FeCoPdNi (P2/m) (+0.5% biaxial strain parallel to (001)) was studied in GGA-PBEsol, where its density of states within about 0.2 eV of the Fermi energy equals 0.932 states/eV per atom, its mean magnitude of the group velocity on the Fermi surface equals 3.159 10⁵ m/s, its degree of spin polarisation around E_F equals -67.86 %, its largest atomic spin magnetic moment equals 2.810 μB, its strain energy E_s equals 0.744 meV atom⁻¹ and its direction-averaged in-plane stress σ_ip (positive for tension) equals 2.233 GPa. CdTl4P4Se (R3m) (+1.2% uniaxial strain along [1-100]) was studied in BEEF-vdW, where its volume per atom equals 29.7 Å³ per atom. Within WC, MgLu3Rh3Cu2 (Amm2) is found to have a density of states within about 0.2 eV of the Fermi energy of 0.418 states/eV per atom. Within TASK, AlBAs2 (R3m) is found to have a calculated E_gap of 1.18 eV. Within PET-OMat-S (machine-learned potential), Ti2Nb2AgCu5 (P4mm) (remark: without LO-TO splitting) is found to have a highest optical phonon frequency at Γ of 271 cm⁻¹. Ba4YAsO8 (Cmmm) was studied in mBJ, where its calculated min. direct gap equals 4.891 eV. Fe3B (I-42m) (+3% biaxial strain in the (001) plane) was studied in HISS, where its density of states within about 0.4 eV of the Fermi energy equals 0.244 states/eV per atom, its degree of spin polarisation around E_F equals -25.37 % and its largest atomic spin magnetic moment equals 3.050 μB. Within SCAN, TaZn7 (Fm-3m) (uniaxial [111] strain of -1.5%) is found to have a density of states within about 0.2 eV of the Fermi energy of 0.242 states/eV per atom. Pd2Ni (Pnma) (spin-unpolarized) was studied in GGA-PBEsol, where its calculated E_gap equals 0.00 eV. Within MACE-MPA-0 (machine-learned potential), Ti2Mo2C3 (R3m) is found to have a lowest Γ-point phonon frequency excluding acoustic modes (imaginary reported as negative) of 71.37 cm⁻¹. Within LDA, C2H5N3O3 (Cc) is found to have a calculated E_gap of 3.03 eV. Pb3C (Cmme) was studied in rev-vdW-DF2, where its volume per atom equals 28.1 Å³ per atom. Within SevenNet-l3i5 (machine-learned potential), Nb3CrN4 (R-3m) is found to have a volume per atom of 10.3 Å³ per atom. Within TM, VFe8 (I4/mmm) (remark: doubtful) is found to have a net spin moment of 1.78 μ_B/atom. Co3GeSi (Cmcm) was studied in PET-OMat-S (machine-learned potential) (remark: without LO-TO splitting), where its highest optical phonon frequency at Γ equals 380 cm⁻¹. BaPd4O8 (R-3m) was studied in MACE-MPA-0 (machine-learned potential), where its formation energy per atom equals -0.93 eV atom⁻¹. MoAlO2 (R-3m) was studied in PET-MAD-S 1.6 (machine-learned potential), where its Hill-averaged shear modulus G_H equals 111.6 GPa, its VRH Young's modulus equals 289.9 GPa, its C11 equals 329.8 GPa, its C12 equals 161.2 GPa, its C13 equals 150.7 GPa and its C33 equals 667.4 GPa. Within HSE06, MgPd6In (P4/mmm) (remark: doubtful: the k-mesh, or the interpolation on it, may be too coarse) is found to have a density of states within about 0.2 eV of the Fermi energy of 0.617 states/eV per atom, a Hill-averaged shear modulus G_H of 22.59 GPa, a VRH Young's modulus of 64.33 GPa, a C11 of 151.2 GPa, a C12 of 149.4 GPa and a C13 of 128.9 GPa. Within r²SCAN, ZnAuAg3 (Cm) (Cm ordered phase, 56% dissimilar pairs) is found to have a formation energy per atom of -0.05 eV atom⁻¹. LuHI2 (P63/mmc) (uniaxial ε_[11-20] = +1.6%, ε_⊥ = 0) was studied in vdW-DF-cx, where its calculated min. direct gap equals 3.082 eV. Within PET-OMat-S (machine-learned potential), IrCo4 (C2/m) (uniaxial [100] strain of -1.6%) is found to have a strain energy E_s of 2.834 meV atom⁻¹ and a uniaxial stress (+ tensile, − compressive) of -4.902 GPa. C15 ZrZn2 (Fd-3m) was studied in r²SCAN, where its formation energy per atom equals -0.32 eV atom⁻¹. Measurements on ZrZn2 (Fd-3m) find a formation enthalpy of -148 kJ/mol (298 K). In2CuGeO5 (P3m1) was studied in rev-vdW-DF2, where its formation energy per atom equals -1.14 eV atom⁻¹. Within WC, HfSn2 (Cmcm) (strained +4.5% in shear between [001] and [010]) is found to have a density of states within about 0.2 eV of the Fermi energy of 0.387 states/eV per atom.